[DFT-PBEsol] AgO6V2 [P-1, #2], under 6 GPa pressure: longest center-to-vertex distance in the O coordination polyhedron = 2.030 Å, change in cell volume = -18.41 %
[HSE06+D3] C11H13ClN2O [P-1, #2], +0.5% axial strain in the [100] direction: longest center-to-vertex distance in the O coordination polyhedron = 1.004 Å
[DFT-r2SCAN] Na2SeO4 [Cmcm], +0.75% uniaxial strain along [010]: longest center-to-vertex distance in the O coordination polyhedron = 1.664 Å, mean lateral strain ε_lat = -0.163 %
[rVV10] C14H24N2NiO15P4 [C2/c, #15], under 2 GPa pressure (remark: doubtful): longest center-to-vertex distance in the O coordination polyhedron = 1.787 Å
[DFT-r2SCAN] monoclinic Y2O3 [C2/m], at 5 GPa: longest center-to-vertex distance in the O coordination polyhedron = 2.666 Å, change in cell volume = -3.059 %
[DFT-r2SCAN] MgO5V2 [Cmcm, #63], +2.4% axial strain in the [001] direction: longest center-to-vertex distance in the O coordination polyhedron = 2.024 Å, mean lateral strain ε_lat = -0.729 %
[DFT-r2SCAN] AgAuBa4O6 [Cmcm, #63]: longest center-to-vertex distance in the O coordination polyhedron = 2.119 Å
[DFT-HSE06] FeOSe [P21/c, #14], under 5 GPa pressure: longest center-to-vertex distance in the O coordination polyhedron = 2.108 Å, change in cell volume = -3.127 %
[DFT-HSE06] KO4Se [P-1, #2]: longest center-to-vertex distance in the O coordination polyhedron = 1.615 Å
[DFT-PBEsol] TiWO5 [Pmc21], +0.75% uniaxial strain along [100]: longest center-to-vertex distance in the O coordination polyhedron = 1.883 Å, mean lateral strain ε_lat = -0.192 %
[DFT-r2SCAN] orthorhombic CuO2Sr, +2% axial strain in the [010] direction: longest center-to-vertex distance in the O coordination polyhedron = 1.962 Å, mean lateral strain ε_lat = -0.730 %
[DFT-r2SCAN] O2Ru [C2/m, #12], under biaxial strain of +1% in the (001) plane: longest center-to-vertex distance in the O coordination polyhedron = 2.004 Å, (001) out-of-plane strain = -1.574 %
[DFT-r2SCAN] IrMoO5 [Amm2, #38], under 2 GPa pressure: longest center-to-vertex distance in the O coordination polyhedron = 2.061 Å, change in cell volume = -0.922 %
[HSE06+D3] C4H6O2S2 [P-1, #2], under 3 GPa pressure: longest center-to-vertex distance in the O coordination polyhedron = 1.232 Å, change in cell volume = -15.06 %
[HSE06+D3] C4Cl6Ge2O4Ru [P21/c, #14], under 1 GPa pressure: longest center-to-vertex distance in the O coordination polyhedron = 1.132 Å, change in cell volume = -9.213 %
[DFT-HSE06] CaGe2O7Ti [C2, #5], under biaxial strain of +0.5% in the (001) plane: longest center-to-vertex distance in the O coordination polyhedron = 1.933 Å, (001) out-of-plane strain = -0.493 %
[DFT-HSE06] R-Nb2O5, under biaxial strain of -1.5% in the (100) plane: longest center-to-vertex distance in the O coordination polyhedron = 2.212 Å
[r2SCAN+D3(BJ)] SnO [Pmn21]: longest center-to-vertex distance in the O coordination polyhedron = 2.131 Å
[DFT-r2SCAN] M'-LuO4Ta, under biaxial strain of -0.75% in the (010) plane: longest center-to-vertex distance in the O coordination polyhedron = 1.977 Å, (010) out-of-plane strain = 0.882 %
[DFT-HSE06] Ca2Al2O5 [Ima2], at 4 GPa: longest center-to-vertex distance in the O coordination polyhedron = 1.878 Å, change in cell volume = -2.463 %
[DFT-r2SCAN] BiInO3 [Pna21, #33], under biaxial strain of +0.75% in the (100) plane: longest center-to-vertex distance in the O coordination polyhedron = 2.511 Å, (100) out-of-plane strain = -0.711 %
[HSE06+D3] C4H4O2 [P-1, #2], under 1 GPa pressure: longest center-to-vertex distance in the O coordination polyhedron = 1.236 Å, change in cell volume = -7.313 %
[DFT-r2SCAN] Y2Si2O7 [P21/m], +1% biaxial strain in the (010) plane: longest center-to-vertex distance in the O coordination polyhedron = 1.684 Å, (010) out-of-plane strain = -0.811 %
[DFT-r2SCAN] CaCdCu4O6 [Pmm2, #25], under biaxial strain of +0.5% in the (001) plane: longest center-to-vertex distance in the O coordination polyhedron = 2.030 Å, (001) out-of-plane strain = -0.621 %